Computed values

## Co2Ni [I41/amd], (001) surface, 15.5 Å film
DFT-HSE06 results
remark: doubtful: the run may have ended in a false, metastable or unconverged electronic or spin state
net magnetic moment μ: 1.55 Bohr magnetons per atom

## tetragonal In8NiMg2 [P4/mmm], neutral C_{i} defect, 33-atom cell, μ_i = μ_i(pure element)
DFT-r2SCAN results
ΔE_f: 2.53 eV

## trigonal ZnCd3S3Te [P3m1], (11-20) surface, d_slab = 6.2 Å
DFT-HSE06 results
theoretical bandgap: 2.66 eV

## monoclinic Nb4Hf3C2N5 [Cm], neutral V_{N} defect (site 3 of 5), 42-atom cell, μ_i = μ_i(pure element)
DFT-PBEsol results
ΔE_f: 2.83 eV

## monoclinic FeSbSe [P21/c], (010) surface, d_slab = 12.1 Å
DFT-r2SCAN results
mean distance to the closest neighbouring atom: 2.370 Å
height difference between the highest and lowest nuclei in the film: 10.97 Å
shortest interatomic distance: 2.258 Å

## Sc11Ti2Cu13O26 [P1], far pair
DFT-PBEsol results
theoretical largest E_g near the Fermi energy: 1.746 eV
theoretical gap between the highest occupied and lowest unoccupied levels: 0.000 eV

## Mn2Ir, (010) film, about 7 Å thick, with Co for the outermost Ir
DFT-r2SCAN results
N(E) within ~0.2 eV of E_F: 0.479 states/eV per atom
spin polarization P close to the Fermi level: 1.30 %
highest spin magnetic moment among all atomic sites: 4.178 μB

## orthorhombic Zn4CdSeTe4 [Imm2], (100) surface, d_slab = 6.4 Å
DFT-r2SCAN results
ionization potential: 5.57 eV